Compound  Case  Method  Remark  Solute binding energy relative to a substitutional site in bulk NiSi, negative if bound [eV]
Co substituting for Ni at the (101) twin boundary in MnP-type NiSi  substituting on the most compressed Ni site, one solute atom per 1.01 nm²  DFT-r2SCAN  not checked against measurements  0.28